DFT results

HfPb2Se4 (I4/mmm, #139)
functional: PET-MAD-S 1.6 (machine-learned potential)
ΔH_f: -0.8 eV atom⁻¹

ordered ZnSn2Se2.5Te0.5 (P3m1, #156)
functional: DFT-PBEsol
ΔH_f: -0.4 eV atom⁻¹

CuSn2Te2F2 (P-4m2, #115)
functional: hybrid DFT (HSE06)
ΔH_f: -0.9 eV atom⁻¹

In4P2BiSb (Pm), Pm order with 50% unlike pairs
functional: LAK
remark: doubtful: it includes the strain energy of another functional's geometry
ΔH_f: -0.3 eV atom⁻¹

ordered In0.25Ga0.75As0.25Sb0.75 (Amm2, #38)
functional: DFT (LDA)
ΔH_f: -0.2 eV atom⁻¹

NiFe2W (P4/mmm, #123)
functional: r2SCAN-L
ΔH_f: 0.1 eV atom⁻¹

magnesium sulfide (P4_2/mnm, #136)
functional: BEEF-vdW
ΔH_f: -1.5 eV atom⁻¹
measured: MgS (Fm-3m): formation enthalpy -346 kJ/mol, or -1.793 eV/atom (298.15 K)

AgCo3Al (R3m, #160)
functional: DFT (r2SCAN)
ΔH_f: 0.1 eV atom⁻¹